DFT results

Crystal	Symmetry	System	Functional	Remark	Highest zone-center phonon frequency [cm-1]
PdPt$_6$Mg	Fm$\bar{3}$m	-	EAM (force field)	without LO-TO splitting	406
SbNO	Cc	-	PBEsol	without LO-TO splitting	843
Nb$_3$B$_4$	Immm	(100) in-plane biaxial strain of -2.4%, no out-of-plane cell relaxation	PBEsol	without LO-TO splitting	841
Al$_3$In$_2$As$_5$	I$\bar{4}$m2	-	PBEsol	without LO-TO splitting	365
CuPtLa$_2$	Amm2	-	MACE-MPA-0 (machine-learned potential)	without LO-TO splitting	116
B4AlPSb4	R3m	-	r2SCAN	without LO-TO splitting	717
calcium orthogermanate (Ca$_2$GeO$_4$)	Pbam	-	rigid-ion Morse (force field)	without LO-TO splitting	789
nickel monophosphide (NiP)	Cmcm	-	HSE06	without LO-TO splitting	311